## Cu2HgGeSe2S2 (Fmm2, orthorhombic), for T = 300 K
DFT (r2SCAN) results
lattice thermal conductivity (a): 1.5 W/(m K)
lattice thermal conductivity (b): 1.5 W/(m K)
lattice thermal conductivity (c): 1.2 W/(m K)

## Mg2FeNbO6 (R3, rhombohedral), for T = 600 K
r2SCAN+U results
lattice thermal conductivity: 3.9 W/(m K)
isotopically pure lattice thermal conductivity: 3.9 W/(m K)
lattice thermal conductivity in 100 nm grains: 3.1 W/(m K)
lattice thermal diffusivity: 1.1 mm²/s
isochoric heat capacity: 3.61 MJ/(m³ K)
heat capacity weighted anharmonic linewidth percent of frequency: 4.1

## Cs5Nb2S4Br9 (Immm, orthorhombic), for T = 300 K
r2SCAN+rVV10 results
lattice thermal conductivity: 0.50 W/(m K)
isotopically pure lattice thermal conductivity: 0.50 W/(m K)
lattice thermal conductivity in 100 nm grains: 0.44 W/(m K)
lattice thermal diffusivity: 0.43 mm²/s
isochoric heat capacity: 1.17 MJ/(m³ K)
heat capacity weighted anharmonic linewidth percent of frequency: 4.0

## BaMnP2O7 (P21/c, monoclinic), for T = 600 K
r2SCAN+U results
lattice thermal conductivity (a): 0.99 W/(m K)
lattice thermal conductivity (b): 1.1 W/(m K)
lattice thermal conductivity (c): 0.77 W/(m K)